Calculations on the $\mathrm{Te_{i}}$ defect in wurtzite magnesium telluride (space group P6$_3$mc) with r2SCAN+rVV10 with HSE06 band edges yield a double donor level (+2/+1) above E$_v$ of 0.41 eV, a double donor level (+2/+1) below E$_c$ of 2.97 eV, a donor level (+1/0) above E$_v$ of 0.60 eV, a donor level (+1/0) below E$_c$ of 2.77 eV, a transition level (0/−2) above E$_v$ of 2.37 eV and a transition level (0/−2) below E$_c$ of 1.00 eV. With HSE06 hybrid DFT, we obtain for the $\mathrm{V_{H}}$ defect in triclinic C$_{18}$H$_{15}$CrNO$_3$ (space group P$\bar{1}$) (site 2i at 0.18 0.81 0.85) (remark: further charges may be stable) an acceptor level (0/−1) above E$_v$ of 3.25 eV and an acceptor level (0/−1) below E$_c$ of 0.73 eV. With r2SCAN with HSE06 band edges, we obtain for the $\mathrm{O_{i}}$ defect in A-type dysprosium oxide (remark: 4f levels left out) a transition level (0/−2) above E$_v$ of 2.50 eV and a transition level (0/−2) below E$_c$ of 3.25 eV. With r2SCAN with HSE06 band edges, we obtain for the $\mathrm{Al_{Sn}}$ defect in tetragonal ordered Sn$_{0.5}$Ge$_{0.5}$O$_2$ (space group I4$_1$md) (remark: further charges may be stable) an acceptor level (0/−1) above E$_v$ of 0.93 eV and an acceptor level (0/−1) below E$_c$ of 2.13 eV. Calculations on the $\mathrm{V_{La}}$ defect in tetragonal La$_2$Ag$_2$O$_2$TeSe (space group P4mm) (site 1a at 0 0 0.36) with HSE06 hybrid DFT yield an acceptor level (0/−1) above E$_v$ of 0.03 eV, an acceptor level (0/−1) below E$_c$ of 2.02 eV, a double acceptor level (−1/−2) above E$_v$ of 0.10 eV, a double acceptor level (−1/−2) below E$_c$ of 1.95 eV, a triple acceptor level (−2/−3) above E$_v$ of 0.22 eV and a triple acceptor level (−2/−3) below E$_c$ of 1.83 eV. With r2SCAN with HSE06 band edges, we obtain for the $\mathrm{V_{O}}$ defect in orthorhombic Y$_3$TaO$_7$ (space group Cmcm) (site 16h at 0.2 0.38 0.53) (remark: The perfect crystal gains by a distortion that a defect or a carrier set off in another calculation, so it is probably unstable at 0 K, and these numbers are for the undistorted form) a transition level (+2/0) above E$_v$ of 3.92 eV, a transition level (+2/0) below E$_c$ of 1.21 eV, an acceptor level (0/−1) above E$_v$ of 4.09 eV, an acceptor level (0/−1) below E$_c$ of 1.03 eV, a double acceptor level (−1/−2) above E$_v$ of 4.20 eV and a double acceptor level (−1/−2) below E$_c$ of 0.92 eV. With r2SCAN with HSE06 band edges, we obtain for Zr on La's site in La4Si2O7Se3 (space group I41/amd) (site 16h at 0 0.01 0.33) a donor level (+1/0) above E$_v$ of 2.21 eV, a donor level (+1/0) below E$_c$ of 1.12 eV, an acceptor level (0/−1) above E$_v$ of 2.59 eV, an acceptor level (0/−1) below E$_c$ of 0.74 eV, a double acceptor level (−1/−2) above E$_v$ of 3.09 eV and a double acceptor level (−1/−2) below E$_c$ of 0.24 eV. With PBE0, we obtain for the ($\mathrm{B_{Si}}$ + $\mathrm{B_{Si}}$) complex in alpha-quartz silica (remark: the host may rearrange around B_Si–B_Si(0)) an acceptor level (0/−1) above E$_v$ of 3.62 eV.